Simulation summary

At the r2SCAN meta-GGA level, Al on Ga's site next to interstitial O in β-Ga2O3 (C2/m) (charge -2, on the Ga site with 6 O at 1.94 to 2.08 Å) (remark: such values missed their lab check, which had only other elements) shows an initial-state Ga 2p BE shift vs. pristine bulk (one atom, 1.7 Å from defect center) of -0.70 eV, an initial-state Ga 2p BE shift vs. pristine bulk (one atom, 2.0 Å from defect center) of -1.03 eV, an initial-state Ga 2p BE shift vs. pristine bulk (one atom, 2.9 Å from defect center) of -0.72 eV and an initial-state Ga 2p BE shift vs. pristine bulk (one atom, 3.6 Å from defect center) of -0.99 eV.